Simulation summary

transition-state theory on PBEsol with r2SCAN+rVV10's prefactor gives a single Ru adatom at a densely packed step edge of Cu(100) (remark: the same calculation in r2SCAN+rVV10 missed its lab check on barriers; the adatom is metastable, as it's lower once it enters or rearranges the surface) a step-edge diffusion hop rate per path along the lower side of the step at 25 °C of 25000 s⁻¹, a step-edge diffusion hop rate per path along the lower side of the step at 100 °C of 1.1e+06 s⁻¹, a step-edge diffusion hop rate per path along the lower side of the step at 250 °C of 7.6e+07 s⁻¹ and a step-edge diffusion hop rate per path along the lower side of the step at 400 °C of 8.1e+08 s⁻¹.